First-principles data

PBE predicts that Fe$_2$Ni$_3$ (P$\bar{3}$m1) has an energy of formation of 0.02 eV per atom.

PBEsol predicts that BiPb$_2$NbO$_6$ (P4/mmm) has an energy of formation of -1.48 eV per atom.

PBE gives VCr2AlO6 (R3) (remark: not the ground state) an energy of formation of -2.24 eV per atom.

PBEsol gives CoPtGeSi (Pm) (remark: doubtful: it includes the strain energy of another functional's geometry) an energy of formation of -0.51 eV per atom.

MACE-MPA-0 (machine-learned potential) gives InAlO3 (R3) an energy of formation of -2.32 eV per atom.

LDA predicts that CoPt2NiAl4 (Pm) (remark: doubtful: it includes the strain energy of another functional's geometry) has an energy of formation of -0.78 eV per atom.

MACE-MPA-0+D3(BJ) (machine-learned potential) predicts that YAl$_2$Cu$_3$O$_6$ (C2/m) has an energy of formation of -2.25 eV per atom.

PBE gives KLaTiBiO$_6$ (F$\bar{4}$3m) (remark: doubtful: it includes the strain energy of another functional's geometry) an energy of formation of -2.07 eV per atom.

SevenNet-l3i5 (machine-learned potential) gives MgNb2O5 (Cmcm) an energy of formation of -2.44 eV per atom.

PBE+rVV10L gives TiSnS$_4$ (P$\bar{3}$m1) (remark: doubtful: it includes the strain energy of another functional's geometry) an energy of formation of -0.88 eV per atom.

PET-OMat-S (machine-learned potential) gives LaBiS3 (P3m1) an energy of formation of -1.20 eV per atom.

PBE gives Cd$_2$MgS$_2$Se (P3m1) an energy of formation of -0.87 eV per atom.